At the PBEsol level, K2SrCdSb2 (space group No. 115) (lattice parameters set to Rb2SrCdSb2 values) shows a computed minimum direct energy gap of 0.555 eV.
According to HSE06, Al5GaN5As (space group P1) (+1.2% biaxial strain in the (001) plane) has a computed minimum direct energy gap of 1.873 eV, a reciprocal of the direction-averaged inverse hole effective mass of 0.716 m_e, an energy difference ΔE with respect to the unstrained lattice of 3.210 meV per atom and a mean in-plane stress σ_∥ (positive = tensile) of 3.495 GPa.